Calculated properties

| crystal | space group | system | theory | remark | result |
|---|---|---|---|---|---|
| zincblende zinc monosulfide | F4̄3m | v_S-v_S associate, in the q = +2 charge state | r²SCAN | - | ⟨q_Bader⟩ over 2 S atoms at 4.5 Å from the defect centre -0.93 e; net Bader charge of one zinc atom located 4.7 Å from the centre of the defect 0.91 e; net Bader charge of one sulfur atom located 5.0 Å from the centre of the defect -0.93 e |
| Si(100)-(2×1), with one OH and one H on each dimer, and every OH on the same side of the row | - | S atom (in F2S, which has no bond to the surface; bonded to 2 F; accepting an H bond from O) of reacted SF4 (split into F2S (with no bond to the surface) and 2 × F (on Si)), coverage 0.85 per nm² | r2SCAN on r2SCAN+rVV10 geometries | the surface is metastable, as it has a lower form; other products may be lower; less sure, as electrons probably drifted into a level that the hole pulls down; a charge-transfer final state, so the main line may lie higher | Bader charge on S in the core-hole state, including the charge of the hole 1.16 e; number of electrons gained by the adsorbate on core-hole formation from Bader analysis, which overestimates the charge transfer 0.65 |
| titanium (Ti) | P6₃/mmc | bound vacancy–sulfur pair, S coordinated by 10 Ti | r²SCAN | - | S Bader charge -1.71 e; S Bader volume 20.7 Å3 |